Calculated properties

Be on Ga's site next to Cl on O's site in β-Ga2O3 (C2/m) (charge +1, spin 1/2, on the Ga site with 4 O at a mean 1.84 Å and the O site with 3 Ga at a mean 1.91 Å, about C1 symmetry, nucleus: Ga with 4 O at 1.82 to 1.94 Å, 1.94 Å from the atom with the most spin) was studied in r2SCAN on HSE06 geometries (remark: the sign means little, as η is near 1), where its quadrupole coupling eQVzz/h of ⁶⁹Ga equals 27.3 MHz.

Within transition-state theory with Eckart tunneling on ωB97M-V//ωB97X-D3(BJ), the gas-phase reaction Sn(CH3)4 + CH3CH2OH → Sn(CH3CH2O)(CH3)3 + CH4 (remark: this method missed its lab check on rates) is found to have a log10 of the reaction probability per collision (100 °C, high-pressure limit) of -23.1, a log10 of the reaction probability per collision (200 °C, high-pressure limit) of -19.4, a log10 of the reaction probability per collision (300 °C, high-pressure limit) of -16.8 and a log10 of the reaction probability per collision (400 °C, high-pressure limit) of -15.0.

the reaction Al(CH3CH(CH2)CH3)2(N(CH3)2)* → Al(CH3CH(CH2)CH3)2* + N(CH3)2* on Al-terminated D023-ZrAl3(110) was studied in optB88-vdW//rev-vdW-DF2 (remark: this method puts whole depositions too far uphill), where its reaction energy (each species adsorbed separately) equals -0.25 eV.

Within r²SCAN, tin atom replacing ruthenium at the Σ3 [1-10](112) symmetric tilt grain boundary in RuAl of CsCl type (substitutional at the most open Ru site, one solute per 0.87 nm²) (remark: not checked against measurements; the host has moments that may be an artifact) is found to have a segregation energy from a substitutional site in bulk RuAl (negative if bound) of -0.25 eV.

an isolated Pd atom adsorbed at the B-type ledge of Ti(0001) (triangular microfacet geometry) was studied in RPBE (remark: the same calculation in r2SCAN+rVV10 missed its lab check on metal adatoms), where its adsorption energy at the step's foot, from the free atom (negative if bound) equals -4.467 eV.

An O atom (bonded to 2 In and 2 Zn; 3.96 Å from the defect) at an O vacancy (charge +2; the missing O was bonded to 1 Ga and 2 Zn; nearest metals Zn at 2.4 Å, Zn at 2.5 Å, Ga at 3.0 Å, Zn at 3.1 Å and Ga at 3.3 Å) in amorphous In-Ga-Zn-O (In:Ga:Zn = 1:1:2) was studied in r²SCAN (remark: such values missed their lab check; a learned potential made the glass), where its quadrupole coupling C_Q of ¹⁷O equals -3.14 MHz and its field-gradient asymmetry η equals 0.50.

Within r2SCAN+rVV10, WF6 on AlN(10-10) with NH2 on all top Al sites and H on all top N sites, one per site (undissociated, 1.08 molecules/nm²) (remark: at best metastable, as a reacted form is lower in r2SCAN+rVV10; a bond of the surface opens) is found to have a net Bader charge on the adsorbate of -0.64 e and a vacuum level shift on adsorption of 2.00 eV.

Within r²SCAN, an O atom (neighbours Ga at 1.87 Å (which has 4 O), Ga at 1.93 Å (5 O), Zn at 1.94 Å (4 O); 2.36 Å from the defect) at interstitial H (charge -1; as H on metal; nearest metals Ga at 1.5 Å, Zn at 2.2 Å, Ga at 2.7 Å, Ga at 3.2 Å and Zn at 3.7 Å) in amorphous Ga-Zn oxide (Ga:Zn = 2:1) (remark: such values missed their lab check; a learned potential made the glass; usually not the lowest form at this charge) is found to have a quadrupole coupling C_Q of ¹⁷O of 3.38 MHz and a field-gradient asymmetry η of 0.37.

Within B3LYP-D4/C-PCM with no outer waters, [Fe(C2H3O2)(OH)(H2O)4] dissolved in water (octahedral, quintet, ligand bound by 1 carboxyl O; ligand, in any protonation state: acetate) is found to have a bond length from Fe to the ligand's carboxyl O of 2.098 Å, a bond length from Fe to hydroxide of 1.955 Å, a shortest bond length from Fe to water of 2.246 Å and a longest bond length from Fe to water of 2.299 Å.

Within r²SCAN, an In atom (bonded to 5 O; 3.79 Å from the defect) at an O vacancy holding one H (charge -1; as H on metal; the missing O was bonded to 4 In; nearest metals In at 2.0 Å, In at 2.2 Å, In at 2.3 Å, In at 2.4 Å and Zn at 3.3 Å) in amorphous oxide of In and Zn in the atomic ratio 5:1 (remark: such values missed their lab check, which had only other elements; a learned potential made the glass; it may ionize in a larger cell; metals trap two of the electrons, and in HSE06 such forms are almost never as stable as charge +1) is found to have a quadrupole coupling C_Q of ¹¹⁵In of -116 MHz and a field-gradient asymmetry η of 0.10.

Within r2SCAN molecular dynamics, one impact of a neutral 25 eV Ar atom on bare TiN(100) (incident along the normal, aimed at a point 0.1 Å from the highest Ti atom, on a line that passes 0.10 Å from Ti 0.2 Å below the top and 0.10 Å from N 2.2 Å below the top, slab at 0 K) (remark: one trajectory, not a mean) is found to have a greatest depth of the Ar (below the host's highest atom, negative above it) of -1.13 Å, a closest approach of the projectile to any N atom of 2.36 Å, a closest approach of the projectile to any Ti atom of 1.53 Å, a greatest recoil energy of any of the slab's Ti atoms of 13.92 eV and a greatest recoil energy of any of the slab's N atoms of 3.03 eV.

Within HSE, a N–vacancy defect pair (N_O–V_In) in IGZO (InGaZnO4) (P2/m) (Ga and Zn ordered in rows, charge -1, spin 1/2, on the In site with 6 O at a mean 2.19 Å and the O site with 1 Ga and 3 In at a mean 2.15 Å, about C1 symmetry, nucleus: In with 5 O at 2.03 to 2.18 Å, 3.34 Å from the atom with the most spin) (remark: this charge is never the stable one; the isotropic part lacks core polarization) is found to have a principal ¹¹⁵In hyperfine value (smallest in size) of -4.02 MHz, a principal ¹¹⁵In hyperfine value (middle in size) of -7.32 MHz and a principal ¹¹⁵In hyperfine value (largest in size) of -7.42 MHz.

Within ωB97M-V/C-PCM//B3LYP-D4 with no outer waters, [Ge(OH)6]²⁻(aq) + C3H6O3(aq) ⇌ [Ge(C3H4O3)(OH)4]²⁻(aq) + 2 H2O (ligand, in any protonation state: L-lactate) (remark: not checked against measurements, and ωB97M-V/SMD's mean absolute error on binding constants is 9.3 log units) is found to have a log10 of the equilibrium constant at 25 °C of 16.7.

Within optB88-vdW//rev-vdW-DF2, SiHCl3 on Cl-precovered (5.7 nm⁻²) Ni-terminated δ-Ni2Si(100), b<a<c (cell cross-section 1.05 nm^2) (remark: the same calculation in rev-vdW-DF2 missed its lab check on clean surfaces; an adsorbed state may be short-lived; it may split as it lands) is found to have a change in adsorption energy from the clean surface (positive if weaker) of 0.58 eV.

Within HSE, an Os dopant on a Mg site in magnesium oxide (MgO) (charge +2, spin 1, about D4h symmetry, nucleus: Os with 6 O at 1.98 to 2.05 Å, part of the defect and with the most spin) (remark: transition-metal guests' couplings missed their lab check; much of the isotropic part may be the PAW potential's error; the PAW potential made test molecules' isotropic parts too large; the orbital term is left out, and may be large; the isotropic part lacks core polarization; in a test radical the isotropic part was over 25% off the all-electron value) is found to have an isotropic ¹⁸⁹Os hyperfine coupling a of -331 MHz.

(CH3)3CNH2 adsorbed on Ru(0001) with a precoverage of 7.9 NH nm⁻² (cell cross-section 1.02 nm^2) was studied in rev-vdW-DF2 (remark: the layer rearranges into a higher form than its reference, and a lower one may exist), where its shortest bond from adsorbate N to surface Ru equals 2.26 Å, its longest C-C bond length within the adsorbate equals 1.54 Å and its C-N bond length within the adsorbate equals 1.50 Å.

Within HSE06 on r2SCAN+rVV10 geometries, polar orthorhombic (Pca21) HfO2 with La on 6.25% of the cation sites and compensating vacancies on 1.56% of the O sites ((001) film with ε_xx = ε_yy = -1% in the film plane, one Hf30La2O63 SQS supercell, all polar units switched together via the tetragonal phase) (remark: the tetragonal structure is distorted) is found to have a computed band gap (at the transition state) of 5.80 eV.

Within HISS, a vacancy of W in 2H-WS2 (P63/mmc) (net spin 1 μB at charge -1 and 2 μB at charge -2) (remark: the spin is unsure; an unsure charge correction) is found to have a mass-weighted displacement ΔQ between the charge states (-1/-2) of 1.23 amu^½ Å and a largest displacement of an atom between the charge states (-1/-2) of 0.05 Å.

P at the coincidence-site interface formed by joining Mo(110) to Ti(0001) (Γ = 1/1.05 atoms/nm², 15:14 interface supercell, twisted by 0.4°, Ti lattice strained 1.4% and -0.6%) was studied in GGA-PBEsol (remark: not checked against measurements; an idealized interface, with no sites tried inside the Ti; the partner has distorted), where its segregation energy from a substitutional site in bulk Mo (negative if bound) (most stable site) equals -2.69 eV.

SiH3N(CH3)2 on CH3-covered C54 TiSi2(111) (Si-terminated, initially 8.8 CH3/nm²) (cell cross-section 1.36 nm^2) was studied in rev-vdW-DF2 (remark: may include a further rebuilding of the surface; a rough estimate, and no saddle), where its energy to press the molecule through the layer, relative to the gas equals 0.88 eV.

V_Si near the SiO2/4H-SiC(11-20) interface (distance to interface 1: 6.8 Å, within 4H-SiC, site coordination: 4 C) was studied in HSE (remark: one site in one model; this method missed its lab check), where its isotropic C-13 hyperfine coupling of the atom with the most spin (charge state -3) equals 132.7 MHz.

Within LAK on r2SCAN geometries, an O atom (bonded to 3 In and 1 Ga; 3.65 Å from the defect) at interstitial H (charge -1; as a hydroxyl; nearest metals In at 2.7 Å, In at 2.9 Å, Ga at 3.1 Å, Ga at 3.2 Å and In at 3.2 Å) in amorphous In-Ga-Zn-O (In:Ga:Zn = 1:2:1) (remark: such values missed their lab check; a learned potential made the glass; metals trap two of the electrons, and in HSE06 such forms are almost never as stable as charge +1; includes a lasting rearrangement of the glass) is found to have a quadrupole coupling C_Q of ¹⁷O of -4.17 MHz.

the gas-phase protolysis NbH3Cp2 + N2H4 → NbH2(NH2NH)Cp2 + H2 was studied in ωB97M-V on a saddle from the learned potential OrbMol-v2 (remark: not checked against measurements; DFT didn't confirm this saddle), where its transition-state electronic energy relative to the separated reactants (singlet path) equals 199.3 kJ/mol.

A C atom (in C2H6In; bonded to 3 H and In; C-In 2.17 Å) of reacted InMe3 (split into C2H6In (on In and P) and CH3 (on P)) on clean InP(110) slab (0.68 nm⁻² coverage) was studied in r2SCAN+rVV10 (remark: other products may be lower), where its bond length C-H equals 1.09 Å and its height above the adsorbate-free surface's top heavy atom equals 3.3 Å.